Simulation summary

When MgB2 on diamond(110) is calculated with r2SCAN, the interface energy is 4.06 J/m². When GaN(10$\bar{1}$0) contacted by Ti$_{2}$N is calculated with r2SCAN, the interface energy is -1.27 J/m².